Computed values

Task: estimate the SOGGA result for the (10-10) surface of Y3AsS2 (P-3m1) (13.6 Å film).
Answer: DOS near EF (about ±0.2 eV) 0.431 states/eV per atom

Q: What does vdW-DF-cx give for a monoclinic BaAuBiSe3(001) slab (P21/m) (9.1 Å thick)?
A: The electron affinity (EA) is 3.8 eV.